Calculated properties

1. GaAl2Te3 in C2/m, no. 12, electron carriers: HSE06+SOC thermopower at 900 K for a doping level of 1e+18 cm⁻³ -694 μV/K, thermopower at 900 K for a doping level of 1e+19 cm⁻³ -496 μV/K, thermopower at 900 K for a doping level of 1e+20 cm⁻³ -302 μV/K, thermopower at 900 K for a doping level of 1e+21 cm⁻³ -130 μV/K